Computed values

Formula & Method & Remark & Thermochemical threshold E$_{th}$(0 K) [eV] \\
\hline
gas-phase EI fragmentation pathway TiBr$_4$ + e⁻ → TiBr$_3$ + Br⁺ + 2e⁻ & CCSD(T)//ωB97X-D3(BJ) & not checked against measurements; some of this molecule's thresholds have a large triples correction & 15.02 \\